Within r2SCAN, P substituting for C (next to 5 Nb) in TiNbCN (P-6m2) (16.7% P) is found to have an average distance from the dopant site to its 5 nearest neighbors of 2.621 Å and a relative variation of the volume per atom of 3.099 %.

Within PBEsol, the point defect I_Br in tetragonal SnCs2Br2Cl4 (I4/mmm) (1 in every 8 substituted) is found to have a calculated energy of the lowest unoccupied state relative to the highest occupied state of 1.738 eV.